With r²SCAN, we obtain for Hf segregant at the Σ11 (113)[1$\bar{1}$0] STGB in fcc Ir (one solute per 0.86 nm² of boundary area) (remark: only its sign was checked against measurements) a Rice-Wang change in the work of separation per solute atom (negative if embrittling) (solute left where the cleavage finds it) of 0.05 eV and a change in the work of separation per area (solute left where the cleavage finds it) of 0.01 J/m².
Calculations on an Al dangling bond (backed by three N) with added NH2 near the interface of Si3N4 on the polar faces of Al0.25Ga0.75N (0.7 Å inside Al$_{0.25}$Ga$_{0.75}$N from interface 1, where its (0001) metal face meets Si$_{3}$N$_{4}$) with HSE (remark: one site in one model; the site was built around H, so may be tight; a lower structure may be missing; its depth differs with its charge; not checked against measurements) yield a binding energy (positive if bound) relative to a free NH2 radical (charge 0 before and after) of 3.51 eV, a binding energy (positive if bound) relative to a free NH2 radical (Fermi level at the VBM of Al0.25Ga0.75N) of 0.31 eV, a binding energy (positive if bound) relative to a free NH2 radical (Fermi level at mid-gap of Al0.25Ga0.75N) of 2.17 eV and a binding energy (positive if bound) relative to a free NH2 radical (Fermi level at the CBM of Al0.25Ga0.75N) of 3.51 eV.
With RPBE-D3//r2SCAN+rVV10, we obtain for acetylacetone (enol) adsorbed on bare diamond(100), with symmetric dimers (2×1) (coverage 0.99 × 10¹⁴ cm⁻², molecular state) (remark: the same calculation in r2SCAN+rVV10 missed its lab check; at best metastable, as a reacted form is lower in r2SCAN+rVV10) an adsorption energy (negative if bound) of -4.46 eV.
Calculations on a Ga atom (bonded to 4 O; to 5 O without the defect; 3.30 Å from the defect) at interstitial H (charge -1; as a hydroxyl; nearest metals Ga at 2.3 Å, Ga at 2.5 Å, In at 2.6 Å, In at 3.1 Å and In at 3.2 Å) in amorphous indium gallium zinc oxide with an atomic ratio of In:Ga:Zn = 3:2:1 with r²SCAN (remark: not checked against measurements; a learned potential made the glass; metals trap two of the electrons, and in HSE06 such forms are almost never as stable as charge +1; includes a lasting rearrangement of the glass; without the cell's charged background, about 0.2 eV higher per unit of positive charge; with the core hole its sign may differ) yield an initial-state Ga 1s binding-energy shift (relative to its element's mean in the defect-free film) of 0.17 eV and an initial-state Ga 1s binding-energy shift (relative to the same atom without the defect) of -0.02 eV.
Calculations on the ligand transfer F* + AlH(CH3)2 → H* + AlF(CH3)2, which hands H to a top Ga atom (originally bonded to 3 F and 2 O) on F-terminated β-Ga$_{2}$O$_{3}$(010) (11.6 F/nm²) (surface unit cell of 1.37 nm²) with HSE06-D3(BJ)//r2SCAN+rVV10 (remark: not checked against measurements; the surface is metastable, as it has a lower form) yield an energy of the most strongly bound state found (relative to the separated reactants) of -3.37 eV and a reaction energy (from the most strongly bound state found to the separated products) of 2.08 eV.
Calculations on a single Ir adatom at a close-packed step of Nb(110) with transition-state theory on PBEsol (remark: the same calculation in r2SCAN+rVV10 missed its lab check on barriers; the adatom is metastable, as it's lower once it enters or rearranges the surface) yield a rate per path of hopping on the terrace (25 °C) of 260 s⁻¹, a rate per path of hopping on the terrace (100 °C) of 22000 s⁻¹, a rate per path of hopping on the terrace (250 °C) of 3.6e+06 s⁻¹ and a rate per path of hopping on the terrace (400 °C) of 6.1e+07 s⁻¹.
With DD-RSH-CAM, we obtain for an iodine atom occupying a selenium lattice site in As$_{2}$Se$_{3}$ (C2/m, monoclinic) (4i Wyckoff site, 3 As neighbours, mean distance 2.58 Å) a distance from the I atom to its nearest neighbour, As (charge +1) of 2.84 Å, a displacement of the I atom from the lattice site (charge +1) of 0.31 Å, a distance from the I atom to its nearest neighbour, As (charge -1) of 2.90 Å and a displacement of the I atom from the lattice site (charge -1) of 0.35 Å.
With rev-vdW-DF2 on r2SCAN+rVV10 geometries, we obtain for one Ar atom in amorphous Na2Si2O5 (at one cell's bottleneck, in a ring of 3 Na, 3 Si and 6 O atoms, centred 1.04 Å from the nearest atom of the undisturbed glass, closest contact Ar to Na 2.58 Å) (remark: not checked against measurements; a learned potential made the glass; bonds of the glass change) a barrier to permeation (highest point of the easiest path through the glass, relative to the free gas) of 1.93 eV and a barrier to diffusion (highest point of the easiest path through the glass, relative to the lowest site) of 1.90 eV.